DFT results

crystal; symmetry; functional; formation energy per atom [eV per atom]
FrLiCdTe2; I-4m2; r2SCAN+rVV10; -1.0
Bi₂Cu₂PuO₄S₂; I4/mmm; DFT (r2SCAN); -1.5